According to DFT-HSE06, Hf₀.₅Zr₀.₅O₂:La,F (P21/c monoclinic) with 6.25% cation-site La and 3.12% anion-site F (0 GPa, Hf₁₅Zr₁₅La₂O₆₂F₂ quasirandom supercell, single configuration) (remark: not checked against measurements) has an average ion-clamped dielectric constant ε∞ of 4.31.